DFT results

crystal; space group; theory; result
BaPbTiSnO6; Imm2; GGA-PBE; "density 6.660 g/cm³; mean distance to the nearest neighbour 2.064 Å; lattice constant a 5.516 Å; lattice constant b 5.572 Å; lattice constant c 9.850 Å; mean distance from Pb to its 4 nearest neighbours 2.479 Å"
SiGeCO6; P2; GGA-PBEsol; "density 3.146 g/cm³; mean distance to the nearest neighbour 1.495 Å; lattice constant a 4.827 Å; lattice constant b 5.350 Å; lattice constant c 4.830 Å; β of the conventional cell 118.0 °"